Computed values

Bis(ethylcyclopentadienyl)ruthenium adsorbed on a full inhibitor layer of butylsilane (bound by SiH3(nBu) → SiC4H10* + H2; 6.3 per nm²), less one molecule per cell, on bare Ru(0001) slab (in-plane cell area 1.57 nm²) was studied in transition-state theory on optB88-vdW//r2SCAN+rVV10 (remark: not checked against measurements; the reference layer relaxed to a lower form; with estimated vibrations), where its log10 of the rate constant of molecular desorption in s⁻¹ (150 °C) equals 9.2, its log10 of the rate constant of molecular desorption in s⁻¹ (250 °C) equals 11.0 and its log10 of the rate constant of molecular desorption in s⁻¹ (350 °C) equals 12.1.
Within transition-state theory on ωB97M-V//r2SCAN+rVV10, H2 adsorbed on β-Si3N4(0001) with 6.0 OH and 6.0 NH per nm², carrying the product of O-H* + Mo(PhEt)2 → O-Mo(PhEt)(PhEt·H)* (in-plane cell area 1.50 nm²) (remark: not checked against measurements; the reference surface relaxed to a lower form; the slab has a lower form) is found to have a log10 of the rate constant of molecular desorption in s⁻¹ (150 °C) of 12.8, a log10 of the rate constant of molecular desorption in s⁻¹ (250 °C) of 12.8, a log10 of the rate constant of molecular desorption in s⁻¹ (350 °C) of 12.8 and a log10 of the rate constant of molecular desorption in s⁻¹ (450 °C) of 12.8.
Within transition-state theory on r2SCAN+rVV10, tricarbonyl(trimethylenemethane)ruthenium adsorbed on a full inhibitor layer of octylphosphonic acid (bound by OctPO3H2 → PC8H18O3* + ½ H2; 5.0 per nm²) on bare TiN(100) (1.78 nm² cell) (remark: not checked against measurements; with estimated vibrations) is found to have a log10 of the rate constant of molecular desorption in s⁻¹ (150 °C) of 12.8.
H2 adsorbed on amorphous HfO2 with 6.7 OH per nm², carrying the product of Mo(cht)(CO)3 → Mo(cht)(CO)2* + CO (1.19 nm² cell) was studied in transition-state theory on r2SCAN+rVV10 (remark: not checked against measurements; one patch of a glass that a learned potential made; the precursor's own reaction is doubtful; the reference surface relaxed to a lower form), where its log10 of the rate constant of molecular desorption in s⁻¹ (450 °C) equals 13.2.